Calculated properties

F5GaMg (C222_1, no. 20) was studied in r2SCAN+rVV10, where its net moment equals 0.0 μB per atom.

Within DFT-HSE06, CuF6IrRb2 (Fm-3m, no. 225) is found to have a calculated band gap of 2.4 eV.

Within r2SCAN, of the electrons alone, at long wavelengths, BiO6RbTi2 (R3m, no. 160) is found to have a refractive index of 2.380 and a birefringence of 0.301.

Within r2SCAN+rVV10, Bi4Hg3Li2Pb (P4/mmm, no. 123) is found to have a volume of 26 Å³ per atom.

Within DFT-r2SCAN, Cu2Se4W (I-42m, no. 121) is found to have a mean electron mass of 2.11 electron masses.

AlIrLiMg (F-43m, no. 216) was studied in DFT-r2SCAN, where its phonon-limited resistivity at 300 K along the best direction in r2SCAN equals 6.02 μΩ cm, its ratio of the highest to the lowest resistivity by direction in r2SCAN equals 1, its phonon-limited resistivity at 77 K by Ziman's formula in r2SCAN equals 0.88 μΩ cm, its rise of the phonon-limited resistivity with temperature at 300 K in r2SCAN equals 0.38 % per K, its Drude lifetime of the electrons at 300 K in r2SCAN equals 16.9 fs and its plasma energy in r2SCAN equals 6.94 eV.

BaC4O4 (P4/mcc) was studied in DFT-r2SCAN, where its net moment equals 0.0 μB per atom.

Al2CO (R-3m, no. 166) was studied in DFT-HSE06, where its calculated least direct gap equals 1.37 eV.